Within a collision-limit estimate on ωB97M-V//PBE0-D3(BJ), the gas-phase reaction HfCl3(NEt2) → HfCl3 + NEt2 (remark: not checked against measurements) is found to have a log10(k∞,max/s⁻¹) at 200 °C of -24.7, a log10(k∞,max/s⁻¹) at 300 °C of -17.0 and a log10(k∞,max/s⁻¹) at 400 °C of -11.7.
the gas-phase reaction MoCl4(NCMe)2 → MoCl4(NCMe) + MeCN (NCMe: acetonitrile) was studied in a collision-limit estimate on CCSD(T)//PBE0-D3(BJ) (remark: not checked against measurements), where its log10(k∞,max/s⁻¹) at 200 °C equals 12.2.
Within a collision-limit estimate on CCSD(T)//PBE0-D3(BJ), the gas-phase reaction Mg(NEt2)2 → Mg(NEt2) + NEt2 (remark: not checked against measurements) is found to have a log10(k∞,max/s⁻¹) at 200 °C of -14.4, a log10(k∞,max/s⁻¹) at 300 °C of -8.5 and a log10(k∞,max/s⁻¹) at 400 °C of -4.3.
Within a collision-limit estimate on CCSD(T)//PBE0-D3(BJ), the gas-phase reaction Rh(iPr-amd)(C2H4)2 → Rh(C2H4)2 + iPr-amd (iPr-amd: N,N'-diisopropylacetamidinato) (remark: not checked against measurements) is found to have a log10(k∞,max/s⁻¹) at 200 °C of -16.7, a log10(k∞,max/s⁻¹) at 300 °C of -10.1 and a log10(k∞,max/s⁻¹) at 400 °C of -5.5.
Within a collision-limit estimate on r2SCAN-D4//PBE0-D3(BJ), the gas-phase reaction [Ba(OiPr)2]2 → 2 Ba(OiPr)2 (remark: not checked against measurements) is found to have a log10(k∞,max/s⁻¹) at 200 °C of -1.3, a log10(k∞,max/s⁻¹) at 300 °C of 2.7 and a log10(k∞,max/s⁻¹) at 400 °C of 5.5.
the gas-phase reaction Ge(NH2)(NMe2)3 → Ge(NH2)(NMe2)2 + NMe2 was studied in a collision-limit estimate on ωB97M(2)//PBE0-D3(BJ) (remark: not checked against measurements), where its log10(k∞,max/s⁻¹) at 200 °C equals -14.2, its log10(k∞,max/s⁻¹) at 300 °C equals -8.1 and its log10(k∞,max/s⁻¹) at 400 °C equals -3.9.
Within a collision-limit estimate on r2SCAN-D4//PBE0-D3(BJ), the gas-phase reaction GeCl2(NH2)2 → GeCl2(NH2) + NH2 (remark: not checked against measurements) is found to have a log10(k∞,max/s⁻¹) at 200 °C of -17.4, a log10(k∞,max/s⁻¹) at 300 °C of -11.2 and a log10(k∞,max/s⁻¹) at 400 °C of -6.8.
the gas-phase reaction GePh4 → GePh3 + Ph was studied in a collision-limit estimate on r2SCAN-D4//PBE0-D3(BJ) (remark: not checked against measurements), where its log10(k∞,max/s⁻¹) at 200 °C equals -17.1, its log10(k∞,max/s⁻¹) at 300 °C equals -10.5 and its log10(k∞,max/s⁻¹) at 400 °C equals -5.9.
Within a collision-limit estimate on r2SCAN-D4//PBE0-D3(BJ), the gas-phase reaction Cr(Me-amd)3 → Cr(Me-amd)2 + Me-amd (Me-amd: N,N'-dimethylacetamidinato) (remark: not checked against measurements) is found to have a log10(k∞,max/s⁻¹) at 200 °C of -13.2, a log10(k∞,max/s⁻¹) at 300 °C of -7.5 and a log10(k∞,max/s⁻¹) at 400 °C of -3.4.
the gas-phase reaction Si(NMe2)3(OEt) → Si(NMe2)3 + OEt was studied in a collision-limit estimate on ωB97M(2)//PBE0-D3(BJ) (remark: not checked against measurements), where its log10(k∞,max/s⁻¹) at 200 °C equals -35.1, its log10(k∞,max/s⁻¹) at 300 °C equals -25.3 and its log10(k∞,max/s⁻¹) at 400 °C equals -18.4.
the gas-phase reaction Rh(allyl)(C2H4)2 → Rh(allyl)(C2H4) + C2H4 was studied in a collision-limit estimate on r2SCAN-D4//PBE0-D3(BJ) (remark: not checked against measurements), where its log10(k∞,max/s⁻¹) at 200 °C equals 3.9, its log10(k∞,max/s⁻¹) at 300 °C equals 6.4 and its log10(k∞,max/s⁻¹) at 400 °C equals 8.2.
Within a collision-limit estimate on r2SCAN-D4//PBE0-D3(BJ), the gas-phase reaction TiCp2Me2 → TiCp2Me + Me (remark: not checked against measurements) is found to have a log10(k∞,max/s⁻¹) at 200 °C of 0.5, a log10(k∞,max/s⁻¹) at 300 °C of 3.7 and a log10(k∞,max/s⁻¹) at 400 °C of 5.9.
Within a collision-limit estimate on CCSD(T)//PBE0-D3(BJ), the gas-phase reaction AlH3(NMe3) → AlH2(NMe3) + H (remark: not checked against measurements) is found to have a log10(k∞,max/s⁻¹) at 200 °C of -23.7, a log10(k∞,max/s⁻¹) at 300 °C of -16.5 and a log10(k∞,max/s⁻¹) at 400 °C of -11.5.
the gas-phase reaction SeMe(vinyl) → SeMe + vinyl was studied in a collision-limit estimate on r2SCAN-D4//PBE0-D3(BJ) (remark: not checked against measurements), where its log10(k∞,max/s⁻¹) at 200 °C equals -13.6, its log10(k∞,max/s⁻¹) at 300 °C equals -8.0 and its log10(k∞,max/s⁻¹) at 400 °C equals -4.1.
the gas-phase reaction Hf(NMe2)3(Me-amd) → Hf(NMe2)2(Me-amd) + NMe2 (Me-amd: N,N'-dimethylacetamidinato) was studied in a collision-limit estimate on r2SCAN-D4//PBE0-D3(BJ) (remark: not checked against measurements), where its log10(k∞,max/s⁻¹) at 200 °C equals -19.3, its log10(k∞,max/s⁻¹) at 300 °C equals -12.4 and its log10(k∞,max/s⁻¹) at 400 °C equals -7.6.
Within a collision-limit estimate on ωB97M(2)//PBE0-D3(BJ), the gas-phase reaction AsH2Me → AsH2 + Me (remark: not checked against measurements) is found to have a log10(k∞,max/s⁻¹) at 200 °C of -11.9, a log10(k∞,max/s⁻¹) at 300 °C of -6.7 and a log10(k∞,max/s⁻¹) at 400 °C of -3.1.
the gas-phase reaction IrCl(PF3)2 → Ir(PF3)2 + Cl was studied in a collision-limit estimate on r2SCAN-D4//PBE0-D3(BJ) (remark: not checked against measurements), where its log10(k∞,max/s⁻¹) at 200 °C equals -30.9, its log10(k∞,max/s⁻¹) at 300 °C equals -22.4 and its log10(k∞,max/s⁻¹) at 400 °C equals -16.4.
the gas-phase reaction SiMe3(hmds) → SiMe3 + hmds (hmds: bis(trimethylsilyl)amido) was studied in a collision-limit estimate on CCSD(T)//PBE0-D3(BJ) (remark: not checked against measurements), where its log10(k∞,max/s⁻¹) at 200 °C equals -28.7, its log10(k∞,max/s⁻¹) at 300 °C equals -19.9 and its log10(k∞,max/s⁻¹) at 400 °C equals -13.7.
the gas-phase reaction SnCl(NH2)3 → SnCl(NH2)2 + NH2 was studied in a collision-limit estimate on r2SCAN-D4//PBE0-D3(BJ) (remark: not checked against measurements), where its log10(k∞,max/s⁻¹) at 200 °C equals -11.2, its log10(k∞,max/s⁻¹) at 300 °C equals -6.0 and its log10(k∞,max/s⁻¹) at 400 °C equals -2.3.
the gas-phase reaction Ag(acac) → Ag + acac (acac: acetylacetonato) was studied in a collision-limit estimate on ωB97M-V//PBE0-D3(BJ) (remark: not checked against measurements), where its log10(k∞,max/s⁻¹) at 200 °C equals -9.9, its log10(k∞,max/s⁻¹) at 300 °C equals -5.2 and its log10(k∞,max/s⁻¹) at 400 °C equals -1.9.
Within a collision-limit estimate on CCSD(T)//PBE0-D3(BJ), the gas-phase reaction MnEt(CO)5 → MnEt(CO)4 + CO (remark: not checked against measurements) is found to have a log10(k∞,max/s⁻¹) at 200 °C of 7.8, a log10(k∞,max/s⁻¹) at 300 °C of 9.5 and a log10(k∞,max/s⁻¹) at 400 °C of 10.7.
Within a collision-limit estimate on CCSD(T)//PBE0-D3(BJ), the gas-phase reaction GeMe2(OH)2 → GeMe(OH)2 + Me (remark: not checked against measurements) is found to have a log10(k∞,max/s⁻¹) at 200 °C of -18.9, a log10(k∞,max/s⁻¹) at 300 °C of -12.3 and a log10(k∞,max/s⁻¹) at 400 °C of -7.7.
Within a collision-limit estimate on ωB97M-V//PBE0-D3(BJ), the gas-phase reaction GaF3(NMe3) → GaF3 + NMe3 (remark: not checked against measurements) is found to have a log10(k∞,max/s⁻¹) at 200 °C of -1.6, a log10(k∞,max/s⁻¹) at 300 °C of 1.9 and a log10(k∞,max/s⁻¹) at 400 °C of 4.3.
Within a collision-limit estimate on PBE0-D3(BJ), the gas-phase reaction WF5(OiPr) → WF5 + OiPr (remark: not checked against measurements) is found to have a log10(k∞,max/s⁻¹) at 200 °C of -21.8, a log10(k∞,max/s⁻¹) at 300 °C of -14.5 and a log10(k∞,max/s⁻¹) at 400 °C of -9.3.
Within a collision-limit estimate on r2SCAN-D4//PBE0-D3(BJ), the gas-phase reaction AlMe2(NMe2) → AlMe2 + NMe2 (remark: not checked against measurements) is found to have a log10(k∞,max/s⁻¹) at 200 °C of -21.1, a log10(k∞,max/s⁻¹) at 300 °C of -14.0 and a log10(k∞,max/s⁻¹) at 400 °C of -9.1.
Within a collision-limit estimate on PBE0-D3(BJ), the gas-phase reaction [Be(NMe2)2]2 → 2 Be(NMe2)2 (remark: not checked against measurements) is found to have a log10(k∞,max/s⁻¹) at 200 °C of -5.5, a log10(k∞,max/s⁻¹) at 300 °C of -1.1 and a log10(k∞,max/s⁻¹) at 400 °C of 2.0.
Within a collision-limit estimate on PBE0-D3(BJ), the gas-phase reaction CuCl(PEt3) → CuCl + PEt3 (remark: not checked against measurements) is found to have a log10(k∞,max/s⁻¹) at 200 °C of -7.7, a log10(k∞,max/s⁻¹) at 300 °C of -3.2 and a log10(k∞,max/s⁻¹) at 400 °C of 0.0.
Within a collision-limit estimate on PBE0-D3(BJ), the gas-phase reaction Ru(CO)4(NH3) → Ru(CO)3(NH3) + CO (remark: not checked against measurements) is found to have a log10(k∞,max/s⁻¹) at 200 °C of 4.7, a log10(k∞,max/s⁻¹) at 300 °C of 7.1 and a log10(k∞,max/s⁻¹) at 400 °C of 8.7.
the gas-phase reaction ZrCl2(NMe2)2 → ZrCl(NMe2)2 + Cl was studied in a collision-limit estimate on ωB97M(2)//PBE0-D3(BJ) (remark: not checked against measurements), where its log10(k∞,max/s⁻¹) at 200 °C equals -39.3, its log10(k∞,max/s⁻¹) at 300 °C equals -29.6 and its log10(k∞,max/s⁻¹) at 400 °C equals -22.7.
the gas-phase reaction SiPh(OMe)3 → Si(OMe)3 + Ph was studied in a collision-limit estimate on CCSD(T)//PBE0-D3(BJ) (remark: not checked against measurements), where its log10(k∞,max/s⁻¹) at 200 °C equals -29.8, its log10(k∞,max/s⁻¹) at 300 °C equals -21.2 and its log10(k∞,max/s⁻¹) at 400 °C equals -15.1.
Within a collision-limit estimate on PBE0-D3(BJ), the gas-phase reaction PF2 → PF + F (remark: not checked against measurements) is found to have a log10(k∞,max/s⁻¹) at 200 °C of -37.6, a log10(k∞,max/s⁻¹) at 300 °C of -28.2 and a log10(k∞,max/s⁻¹) at 400 °C of -21.6.
Within a collision-limit estimate on PBE0-D3(BJ), the gas-phase reaction W(iPr)F5 → WF5 + iPr (remark: not checked against measurements) is found to have a log10(k∞,max/s⁻¹) at 200 °C of 1.2, a log10(k∞,max/s⁻¹) at 300 °C of 4.5 and a log10(k∞,max/s⁻¹) at 400 °C of 6.9.